According to r2SCAN+U, Fe3VO6 [Pna21] has a largest atomic moment of 3.87 μB, a magnetisation of 0.33 T and a lead of parallel spins over the best other order of -192.4 meV per magnetic atom.